Computed values

Crystal	Symmetry	Case	Functional	Remark	Result
alpha-Ga2O3	R-3c, rhombohedral	substitutional antimony impurity at the gallium site, q = +2, n_def = 1 × 10²⁰ cm⁻³, no scattering by free carriers	PBEsol (partly with r²SCAN force constants) + T-matrix and Boltzmann transport	the same calculation in r2SCAN missed its lab check on dopants that give free carriers; the defect's scattering is probably a little low	average phonon-defect scattering rate at 1.5 THz due to force-constant changes only 0.50 ns⁻¹; average phonon-defect scattering rate at 2 THz due to force-constant changes only 1.9 ns⁻¹; average phonon-defect scattering rate at 3 THz due to force-constant changes only 15 ns⁻¹; average phonon-defect scattering rate at 4 THz due to force-constant changes only 46 ns⁻¹; average phonon-defect scattering rate at 6 THz due to force-constant changes only 42 ns⁻¹; average phonon-defect scattering rate at 8 THz due to force-constant changes only 100 ns⁻¹
aqueous [Hf(O2)(OH)4(H2O)]²⁻	-	distorted pentagonal bipyramidal, singlet, ligand bound by 2 O; ligand, in any protonation state: peroxide	B3LYP-D4/C-PCM with no outer waters	-	bond distance d(O–H) for the H with the most positive atomic charge 0.971 angstrom; zero-point vibrational energy (ZPVE) 201.8 kJ/mol; CN(Hf) 7
N occupying the oxygen site in a-InGaZnO4	-	host O site with Zn/Ga/In/In neighbours originally at 1.97/2.01/2.11/2.54 Å	DD-PBE0	a learned potential made the glass; not checked against measurements, and a related check on crystals missed; one site in one model	transition level (1+/1-) below E_c 1.25 eV; transition level (1+/1-) above E_v 2.18 eV
(101) surface of α-cristobalite SiO2 with a single-silanol density of 4.9 nm⁻²	-	etch step (*O)Si(OH)3 + HF(g) → *OH + SiF(OH)3(g) (HF breaking the last Si-O back bond; once the site has reacted with 2 H2O), 1.63 nm² surface cell	HSE06-D3(BJ)//r²SCAN+rVV10 with a ωB97M-V cluster correction	r2SCAN+rVV10 missed its lab check on barriers	ΔE‡ relative to the adsorbed reactants 1.61 eV; saddle-point energy relative to the separated-reactant asymptote 0.90 eV; energy barrier for the back reaction from the adsorbed product complex 1.73 eV
NP-LaPdSn	-	relaxed using the r2SCAN functional, b the shortest axis and c the longest	r2SCAN	-	ballistic conductance per unit area across the (001) plane 0.301 ×10¹⁵ S/m²; ballistic conductance per unit area across the (100) plane 0.321 ×10¹⁵ S/m²; ballistic conductance per unit area across the (010) plane 0.450 ×10¹⁵ S/m²; ballistic conductance per unit area across the (110) plane 0.412 ×10¹⁵ S/m²; ballistic conductance per unit area across the (101) plane 0.326 ×10¹⁵ S/m²; ballistic conductance per unit area across the (011) plane 0.426 ×10¹⁵ S/m²
clean amorphous HfO2 surface	-	etch step *Hf + *OH + HBr(g) → *Hf-Br + H2O(g) (HBr turning OH into H2O; once the site has reacted with 1 HBr), 1.19 nm² surface cell	transition-state theory on rev-vdW-DF2//r²SCAN+rVV10	not checked against measurements; one patch of a glass that a learned potential made; the barrier may be largely the molecule's release from another site; the products lie above the transition state	lg(r/s⁻¹) per free surface site at 25 °C, starting from the gas at a pressure of 1 Torr -11.5; lg(r/s⁻¹) per free surface site at 250 °C, starting from the gas at a pressure of 1 Torr -5.5; lg(r/s⁻¹) per free surface site at 600 °C, starting from the gas at a pressure of 1 Torr -2.2; log10 of the first-order rate constant in s⁻¹ for reaction of the adsorbed reactant at 25 °C -11.1; log10 of the first-order rate constant in s⁻¹ for reaction of the adsorbed reactant at 250 °C -0.9; log10 of the first-order rate constant in s⁻¹ for reaction of the adsorbed reactant at 600 °C 4.5
MnP-type RhSb	-	relaxed using the r2SCAN functional, b the shortest axis and c the longest	r²SCAN + spin-orbit coupling + Boltzmann transport with a constant mean free path	not checked against measurements	orbital magnetoresistance with the field perpendicular to the current (three-axis average, field × mean free path = 100 T nm) 1.9 %; orbital magnetoresistance with the field perpendicular to the current (three-axis average, field × mean free path = 1000 T nm) 43 %; ordinary (orbital) longitudinal magnetoresistance averaged over three axes at a field–mean-free-path product of 100 T nm 0.48 %; ordinary (orbital) longitudinal magnetoresistance averaged over three axes at a field–mean-free-path product of 1000 T nm 9.4 %
decomposition CH4* → CH3* + H* over Al-terminated γ-TiAl(110)	-	-	rev-vdW-DF2	-	d_TS(C-H), breaking bond 1.51 angstrom; modulus of the imaginary harmonic frequency of the transition structure on a rigid slab 1366 cm^-1; net Bader charge on the adsorbate in the activated complex -0.71 e; zero-point vibrational energy correction to the forward reaction barrier -0.15 eV
V_O defect in amorphous In-Ga oxide, In/Ga = 1/1	-	mean across sites	HSE06 (relaxed in HSE06)	a learned potential made the glass; not checked against measurements	minimum one-hop energy barrier for vacancy migration, charge +2 0.75 eV
single Mn adatom on free-standing monolayer h-BN with an H-terminated six-atom ring vacancy (6 rim atoms, one H each)	-	-	r²SCAN+rVV10	this method missed its lab check	maximum binding energy over all sites, relative to the free atom (positive = bound) 0.19 eV; energy at the penetration transition state, referenced to the free atom 1.09 eV; energy of the Mn atom at its global minimum site, bulk Mn as reference 3.27 eV; transition-state energy for passing through the sheet, relative to bulk Mn 4.55 eV; energy at the most stable site relative to an adatom on the pristine sheet -0.02 eV; transition-state energy for passing through the sheet, relative to an adatom on the pristine sheet 1.26 eV
a single Rh adatom at a close-packed step of Cu(100)	-	-	r²SCAN+rVV10	this method missed its lab check on barriers; the adatom is metastable, as it's lower once it enters or rearranges the surface	energy barrier for adatom hops across the upper terrace 0.917 eV; migration barrier along the step bottom, by hopping 0.491 eV; descent saddle-point energy for the hop mechanism, relative to the upper-edge adsorption site 1.475 eV; Schwoebel barrier for hopping over the step edge (descent saddle less terrace saddle) 0.553 eV; step-descent barrier by exchange, from the upper step edge 0.512 eV; saddle-point energy for step descent by exchange relative to the terrace-diffusion saddle point -0.409 eV
AlN:Mg,Ti (4.17 and 4.17 cat%, respectively), layered hexagonal structure with the layers fixed flat	-	fully relaxed Al44Mg2Ti2N48 supercell, one special quasi-random structure	r²SCAN+rVV10	not checked against measurements	lattice constant a 3.308 angstrom; unit-cell edge c 4.146 angstrom
wz-AlN:Sr,Ti with 4.17% Sr and 4.17% Ti as percentages of all cation sites	-	no applied stress, one SQS realization with cell contents Al44Sr2Ti2N48, uniformly poled (one domain)	r2SCAN	not checked against measurements	C11 361 GPa; C12 137 GPa; C13 110 GPa; C33 334 GPa; C44 109 GPa
interstitial C near the interface of SiO2 on 4H-SiC(11-20)	-	4.7 Å into the amorphous SiO2 from interface 1, bonded to 2 O + 1 Si at charge +2, bonded to 1 O + 2 Si at charge -2	TASK	one site in one model; shallow levels aren't counted; includes a wider rearrangement of the stack	equilibrium charge state for E_F = E_VBM of 4H-SiC 2 e; equilibrium defect charge with E_F aligned to the bottom of the conduction band of 4H-SiC 0.00 e
non-crystalline ZrO2 layer over a non-crystalline Al2O3 underlayer	-	O atom (bonded to 3 Al at 1.75 to 2.04 Å; 3.5 Å from the defect's centre; 3.3 Å into the amorphous Al2O3 from the interface) at interstitial H (charge -1; 2.0 Å into the amorphous Al2O3 from the interface) in a stack	HSE06	one small model of the interface; includes a wider rearrangement of the stack	ground-state IAO charge of O -0.90 e
gas-phase ion-pair process e⁻ + MoCl5(OH) → MoCl5⁺ + OH⁻ + e⁻	-	-	B2GP-PLYP-D3(BJ)//ωB97X-D3(BJ)	not checked against measurements	thermochemical onset at 0 K 9.32 eV